DFT results

RhAcSi (P4/nmm) was studied in r2SCAN+rVV10, where its E_f equals -0.92 eV per atom. CrMnLu₂O₇ (C2) was studied in r2SCAN+U, where its E_f equals -2.84 eV per atom. ZnCuAsSe₄ (I4̄) was studied in r2SCAN+rVV10, where its E_f equals -0.29 eV per atom. Within PBE, Sc₂YGdO₆ (Pmc2₁) is found to have a magnetic moment per atom of 0.00 μB per atom. Ru₃CaGe₂ (P6/mmm) (spin-restricted) was studied in r2SCAN, where its mean atomic volume equals 17.0 Å3/atom. Within r2SCAN, pyrite iron disulfide (Pa3̄) (spin-restricted) is found to have an E_f of -0.51 eV per atom. In experiments on FeS2 (pyrite, Pa-3), the formation enthalpy is -178 kJ/mol (298 K). Within r2SCAN, Cs2BiPaO6 (Fm-3m) is found to have a magnetic moment per atom of 0.00 μB per atom. Gd3Au3Sb4 (I-43d) was studied in r2SCAN+rVV10 (remark: the magnetic order is undecided), where its maximum on-site magnetic moment equals 7.07 Bohr magnetons, its Js equals 0.34 T and its E(lowest non-FM order) − E(FM) equals -6 meV per magnetic atom. Within r2SCAN, FeGe₂S₅ (C222₁) is found to have an E_f of -0.42 eV per atom. spinel Cr₂LiO₄ was studied in r2SCAN, where its maximum on-site magnetic moment equals 2.13 Bohr magnetons, its Js equals 0.85 T, its magnitude of the spin polarisation of the Fermi-level density of states equals 100 % and its E(lowest non-FM order) − E(FM) equals 18 meV per magnetic atom. copper tungsten selenide (I4̄2m) was studied in r2SCAN+rVV10, where its volumetric mass density equals 6.32 g/cm^3 and its energy of cohesion equals 4.28 eV per atom. MoFeCo4Ga2 (R-3m) was studied in r2SCAN, where its mean atomic volume equals 12.0 Å3/atom.